Simulation summary

Q: What does MACE-MPA-0 (machine-learned potential) give for monoclinic InGa<sub>6</sub>As<sub>4</sub>Sb<sub>3</sub> [No. 8]?
A: The Debye temperature Θ<sub>D</sub> from the average sound velocity is 242.1 K.

Task: estimate the PBEsol result for NaSnAs [P3m1].
Answer: Debye temperature Θ<sub>D</sub> from the average sound velocity 212.1 K

Q: What does PBEsol give for monoclinic Li<sub>3</sub>Ag<sub>2</sub>AuF<sub>6</sub> (lithium silver gold fluoride) [No. 12]?
A: The Debye temperature Θ<sub>D</sub> from the average sound velocity is 266.8 K.

Q: What does r2SCAN give for orthorhombic SiO<sub>2</sub> [No. 20] (pressurized to 2 GPa)?
A: The Debye temperature Θ<sub>D</sub> from the average sound velocity is 439.8 K.
In experiments on SiO2 (amorphous) at ambient pressure, the Debye temperature is 494 K (from elastic constants, calculated from average sound velocity).

Q: What does PBEsol give for monoclinic InCu<sub>3</sub>S<sub>2</sub> (indium copper sulfide) [No. 12]?
A: The Debye temperature Θ<sub>D</sub> from the average sound velocity is 219.2 K.

Q: What does PBEsol give for orthorhombic intermetallic Ba<sub>2</sub>Pt<sub>3</sub>Ga [No. 25]?
A: The Debye temperature Θ<sub>D</sub> from the average sound velocity is 167.9 K.

Q: What does PBEsol give for orthorhombic Cd<sub>3</sub>HgSeTe<sub>3</sub> [No. 38]?
A: The Debye temperature Θ<sub>D</sub> from the average sound velocity is 162.9 K.

Task: estimate the PET-OMAD-S (machine-learned potential) result for orthorhombic SiGe [No. 58].
Answer: Debye temperature Θ<sub>D</sub> from the average sound velocity 412.2 K

Q: What does PBEsol give for orthorhombic AgSbS<sub>3</sub> [No. 63]?
A: The Debye temperature Θ<sub>D</sub> from the average sound velocity is 223.1 K.

Task: estimate the PBEsol result for Al4PAs2Sb [P-4m2].
Answer: Debye temperature Θ<sub>D</sub> from the average sound velocity 371.1 K

Task: estimate the PBEsol result for orthorhombic KBa<sub>2</sub>AsO<sub>5</sub> [No. 71].
Answer: Debye temperature Θ<sub>D</sub> from the average sound velocity 308.7 K

Q: What does PBEsol give for hexagonal SrLiAs (strontium lithium arsenide) [No. 194]?
A: The Debye temperature Θ<sub>D</sub> from the average sound velocity is 341.4 K.

Task: estimate the HISS result for trigonal FrRbAg<sub>2</sub>Te<sub>2</sub> (francium rubidium silver telluride) [No. 164].
Answer: Debye temperature Θ<sub>D</sub> from the average sound velocity 156.5 K

Task: estimate the PBEsol result for orthorhombic PbSi<sub>2</sub>Ge<sub>3</sub> [No. 44].
Answer: Debye temperature Θ<sub>D</sub> from the average sound velocity 303.9 K

Q: What does LDA give for CaMgTe2 [R-3m]?
A: The Debye temperature Θ<sub>D</sub> from the average sound velocity is 266.3 K.

Q: What does HSE06 give for orthorhombic Ga<sub>3</sub>AsS<sub>2</sub> [No. 71]?
A: The Debye temperature Θ<sub>D</sub> from the average sound velocity is 340.3 K.

Task: estimate the PET-OMAD-S (machine-learned potential) result for α-Ga2O3 [R-3c].
Answer: Debye temperature Θ<sub>D</sub> from the average sound velocity 593.1 K
When Ga2O3 (C2/m) is measured, the Debye temperature is 738 K.

Q: What does MACE-MPA-0 (machine-learned potential) give for monoclinic Al<sub>2</sub>Si<sub>2</sub>O<sub>7</sub> [No. 12]?
A: The Debye temperature Θ<sub>D</sub> from the average sound velocity is 667.4 K.

Q: What does r2SCAN give for orthorhombic Hg<sub>4</sub>SSe<sub>2</sub>Te [No. 65]?
A: The Debye temperature Θ<sub>D</sub> from the average sound velocity is 150.4 K.

Q: What does MACE-MPA-0 (machine-learned potential) give for monoclinic Mg<sub>2</sub>ZrS<sub>3</sub>O [No. 8]?
A: The Debye temperature Θ<sub>D</sub> from the average sound velocity is 316.3 K.

Q: What does PBEsol give for K2PBr5 [I4mm]?
A: The Debye temperature Θ<sub>D</sub> from the average sound velocity is 153.3 K.

Q: What does PBEsol give for tetragonal Cu<sub>2</sub>MgSiS<sub>4</sub> [No. 121]?
A: The Debye temperature Θ<sub>D</sub> from the average sound velocity is 371.6 K.

Task: estimate the PET-OMat-S+D3(BJ) (machine-learned potential) result for tetragonal BaSe<sub>3</sub> (barium selenide) [No. 127].
Answer: Debye temperature Θ<sub>D</sub> from the average sound velocity 220.1 K

Task: estimate the PBEsol result for rhombohedral B<sub>4</sub>N<sub>2</sub>PAs [No. 160].
Answer: Debye temperature Θ<sub>D</sub> from the average sound velocity 912.1 K